Task: estimate the r2SCAN+rVV10 shifted to the HSE06 gap result for Rb3Au3Cl8 in C2/c.
Answer: refractive index at 589 nm (at 37° from a) 0.03, refractive index at 589 nm (along b) 2.01 and refractive index at 589 nm (at 27° from c) 2.05

Task: estimate the r2SCAN+rVV10 shifted to the HSE06 gap result for SrSn5Se6 in C2/m.
Answer: refractive index at 589 nm (along b) 4.73, refractive index at 589 nm (at 11° from c) 4.50 and refractive index at 589 nm (at 31° from a) 5.02

Q: What does r2SCAN+U shifted to the HSE06 gap give for manganese fluorotitanate in R-3?
A: The refractive index at 589 nm (across c) is 1.61 and the refractive index at 589 nm (along c) is 1.62.

Q: What does r2SCAN+rVV10 shifted to the HSE06 gap give for C9H11NO6S in P-1?
A: The refractive index at 589 nm (at 9° from a) is 1.59, the refractive index at 589 nm (at 12° from b) is 1.92 and the refractive index at 589 nm (at 29° from c) is 2.05.

Q: What does r2SCAN+rVV10 shifted to the HSE06 gap give for C4H4Br4O4Pb3 in Pbcn?
A: The refractive index at 589 nm (along a) is 2.19, the refractive index at 589 nm (along b) is 2.19 and the refractive index at 589 nm (along c) is 2.21.

Q: What does r2SCAN+rVV10 shifted to the HSE06 gap give for C14H20N2O2S in P21?
A: The refractive index at 589 nm (along c) is 1.63, the refractive index at 589 nm (along b) is 1.76 and the refractive index at 589 nm (perpendicular to the bc plane) is 1.81.

Task: estimate the r2SCAN shifted to the HSE06 gap + SOC result for Na2BiScO4 in P2/m.
Answer: refractive index at 589 nm (perpendicular to the ab plane) 2.12, refractive index at 589 nm (along b) 2.28 and refractive index at 589 nm (along a) 2.37

Q: What does r2SCAN+U shifted to the HSE06 gap give for La2NiGeO6 in P21/c?
A: The refractive index at 589 nm (perpendicular to the ab plane) is 2.10, the refractive index at 589 nm (at 4° from b) is 2.11 and the refractive index at 589 nm (at 3° from a) is 2.13.

Task: estimate the r2SCAN+U+rVV10 shifted to the HSE06 gap result for LiFe3Cl8 in C2/m.
Answer: refractive index at 589 nm (at 56° from a) 1.92, refractive index at 589 nm (along b) 1.99 and refractive index at 589 nm (at 21° from c) 2.14

Task: estimate the r2SCAN+rVV10 shifted to the HSE06 gap result for C7H24NNaO5S2 in P-1.
Answer: refractive index at 589 nm (at 30° from a) 1.58, refractive index at 589 nm (at 17° from c) 1.70 and refractive index at 589 nm (at 40° from b) 1.73

Q: What does r2SCAN+U+rVV10 shifted to the HSE06 gap give for RbMgMnCl5 in C2/c?
A: The refractive index at 589 nm (at 8° from a) is 1.67, the refractive index at 589 nm (along b) is 1.69 and the refractive index at 589 nm (nearly perpendicular to the ab plane) is 1.70.

Task: estimate the r2SCAN+U shifted to the HSE06 gap result for CsGdCoO3 in Cmcm.
Answer: refractive index at 589 nm (along a) 2.00, refractive index at 589 nm (along b) 1.86 and refractive index at 589 nm (along c) 1.97

Task: estimate the r2SCAN+U shifted to the HSE06 gap result for rhodonite (manganese(II) metasilicate).
Answer: refractive index at 589 nm (at 32° from a) 1.72, refractive index at 589 nm (at 44° from c) 1.73 and refractive index at 589 nm (at 50° from c) 1.74

Q: What does r2SCAN+rVV10 shifted to the HSE06 gap give for PbYCuTe3 in Cmcm?
A: The refractive index at 589 nm (along a) is 4.71, the refractive index at 589 nm (along b) is 4.37 and the refractive index at 589 nm (along c) is 4.43.

Task: estimate the r2SCAN shifted to the HSE06 gap result for KCoIrSe3 in P21/m.
Answer: refractive index at 589 nm (at 21° from a) 2.70, refractive index at 589 nm (at 21° from b) 3.33 and refractive index at 589 nm (at 47° from c) 3.67

Task: estimate the r2SCAN+rVV10 shifted to the HSE06 gap result for Fr2Mg2Te3 in C2/m.
Answer: refractive index at 589 nm (at 47° from a) 2.31, refractive index at 589 nm (along b) 2.32 and refractive index at 589 nm (at 14° from c) 2.34

Task: estimate the r2SCAN+rVV10 shifted to the HSE06 gap result for RbZnSbBr6 in P312.
Answer: refractive index at 589 nm (across c) 2.16 and refractive index at 589 nm (along c) 2.08

Q: What does r2SCAN+rVV10 shifted to the HSE06 gap give for gamma-glycine (C2H5O2N) in P31?
A: The refractive index at 589 nm (across c) is 1.63 and the refractive index at 589 nm (along c) is 1.62.

Task: estimate the r2SCAN+U shifted to the HSE06 gap result for K6Fe2O5 in Cm.
Answer: refractive index at 589 nm (along b) 1.80, refractive index at 589 nm (at 40° from a) 1.83 and refractive index at 589 nm (at 38° from c) 1.87

Task: estimate the r2SCAN+rVV10 shifted to the HSE06 gap result for RbBiCl14 in P1.
Answer: refractive index at 589 nm (at 51° from b) 1.78, refractive index at 589 nm (at 28° from c) 2.06 and refractive index at 589 nm (at 16° from a) 2.17

Task: estimate the r2SCAN shifted to the HSE06 gap result for Sr2PuO4 in Pbam.
Answer: refractive index at 589 nm (along a) 1.91, refractive index at 589 nm (along b) 1.96 and refractive index at 589 nm (along c) 1.98

Q: What does r2SCAN+U+rVV10 shifted to the HSE06 gap give for RbKMnBr4 in P21/m?
A: The refractive index at 589 nm (along b) is 1.72, the refractive index at 589 nm (nearly perpendicular to the bc plane) is 1.73 and the refractive index at 589 nm (at 6° from c) is 1.73.

Q: What does r2SCAN shifted to the HSE06 gap give for Ba5Ge2N6 in C2/c?
A: The refractive index at 589 nm (perpendicular to the ab plane) is 2.54, the refractive index at 589 nm (along a) is 2.55 and the refractive index at 589 nm (along b) is 2.60.

Task: estimate the r2SCAN shifted to the HSE06 gap result for Rb2Ba2NpO6 in C2/m.
Answer: refractive index at 589 nm (perpendicular to the ab plane) 1.74, refractive index at 589 nm (along a) 1.81 and refractive index at 589 nm (along b) 1.84

Q: What does r2SCAN shifted to the HSE06 gap give for EuZnIO6 in P312?
A: The refractive index at 589 nm (across c) is 2.19 and the refractive index at 589 nm (along c) is 2.17.

Q: What does r2SCAN shifted to the HSE06 gap give for Ca6Co(CN2)2N3 in P21212?
A: The refractive index at 589 nm (along a) is 2.38, the refractive index at 589 nm (along b) is 2.21 and the refractive index at 589 nm (along c) is 2.70.

Task: estimate the r2SCAN shifted to the HSE06 gap result for Na4MgSi2Se6 in C2.
Answer: refractive index at 589 nm (nearly perpendicular to the bc plane) 2.25, refractive index at 589 nm (at 8° from c) 2.35 and refractive index at 589 nm (along b) 2.40

Task: estimate the r2SCAN+rVV10 shifted to the HSE06 gap result for Fr2CuCl5 in I4mm.
Answer: refractive index at 589 nm (across c) 0.14 and refractive index at 589 nm (along c) 1.05

Task: estimate the r2SCAN shifted to the HSE06 gap + SOC result for TlH2I in Pmmn.
Answer: refractive index at 589 nm (along a) 2.56, refractive index at 589 nm (along b) 2.53 and refractive index at 589 nm (along c) 2.26

Task: estimate the r2SCAN+rVV10 shifted to the HSE06 gap result for Mg3SnTe4 in P2/c.
Answer: refractive index at 589 nm (along c) 4.42, refractive index at 589 nm (along b) 5.03 and refractive index at 589 nm (perpendicular to the bc plane) 5.25

Task: estimate the r2SCAN shifted to the HSE06 gap result for BaCeCrN4 in P21/m.
Answer: refractive index at 589 nm (nearly perpendicular to the ab plane) 2.77, refractive index at 589 nm (along b) 3.22 and refractive index at 589 nm (at 5° from a) 3.40

Task: estimate the r2SCAN shifted to the HSE06 gap result for Pb6B10O21 in P-1.
Answer: refractive index at 589 nm (at 21° from c) 1.91, refractive index at 589 nm (at 24° from b) 1.97 and refractive index at 589 nm (at 36° from a) 1.98